Simulation summary

Task: estimate the HISS result for an O vacancy near the interface in Hf0.5Zr0.5O2/SiO2/Si(001) (0.1 Å into the amorphous SiO2 from interface 2, the first interface of SiO2 with Hf0.5Zr0.5O2) (remark: one site in one model; shallow levels aren't counted).
Answer: stable charge with the Fermi level at the VBM of Si 2 e and stable charge with the Fermi level at the CBM of Si 0.00 e

Q: What does r²SCAN give for an O vacancy near the interface in ZrO2/SiO2/Si(001) (2.8 Å into the amorphous ZrO2 from interface 3, the second interface of SiO2 with ZrO2, at a site bonded to 4 Zr) (remark: one site in one model; shallow levels aren't counted)?
A: The stable charge with the Fermi level at the VBM of Si is 1 e and the stable charge with the Fermi level at the CBM of Si is 0.00 e.